First-principles data

We ran DFT (PBE) on the (10-10) facet of wurtzite AlN (P63mc, #186) (13.5 Å thick film) and found that its electron affinity (EA) is 2.86 eV. In experiments on AlN (wurtzite, P63mc), the electron affinity is 1.9 eV (298 K). When an isolated sheet of O2PbSn (Pmm2, #25) (1 ML) is calculated with DFT (LDA) (remark: doubtful), the electron affinity (EA) is 2.54 eV. We ran DFT (LDA) on a sheet of Bi2Sb2SeTe4S (remark: doubtful) and found that its electron affinity (EA) is 5.11 eV. We ran PBE+D3(BJ) on the (110) facet of 3C-GaP (11.6 Å thick film) and found that its electron affinity (EA) is 4.10 eV. Measurements on it find an electron affinity of 3.45 eV (single crystal, (110) face, cleaved surface, approximate preliminary value, photoemission). We ran DFT (PBEsol) on the (10-10) facet of InN3Sc2 (P-3m1, #164) (11.1 Å thick film) and found that its electron affinity (EA) is 3.42 eV. When the (11-20) facet of ordered Cd0.5Zn0.5Te (P3m1, #156) (8.8 Å thick film) is calculated with WC, the electron affinity (EA) is 3.64 eV. We ran HSE06@PBE on the (11-20) facet of ordered Ga0.5Al0.5P0.5As0.5 (P3m1, #156) (3.9 Å thick film) and found that its electron affinity (EA) is 3.43 eV. We ran DFT (r2SCAN) on the (110) facet of zinc-blende Si0.5Ge0.5 (F-43m, #216) (film thickness: 11.8 Å, termination: H) and found that its electron affinity (EA) is 3.40 eV. We ran DFT (PBE) on the (100) facet of LaSbTe (P4/nmm, #129) (4.4 Å thick film) and found that its electron affinity (EA) is 4.60 eV. When an isolated sheet of MoSeTe (P-3m1, #164) (thickness of 3 layers) is calculated with RPBE (remark: doubtful), the electron affinity (EA) is 4.29 eV. We ran hybrid DFT (HSE06) on an isolated sheet of Br3I3Na2Re and found that its electron affinity (EA) is 4.61 eV. When the (11-20) facet of ordered Mg0.25Zn0.75O (P3m1, #156) (4.9 Å thick film) is calculated with vdW-DF-C09, the electron affinity (EA) is 3.78 eV.